Calculated properties

Formula; Functional; Remark; Bond dissociation energy at 0 K [eV]
gas-phase dissociation IrMe(CO)4 → Ir(CO)4 + CH3; r2SCAN-D4//ωB97X-D3(BJ); not checked against measurements; 2.08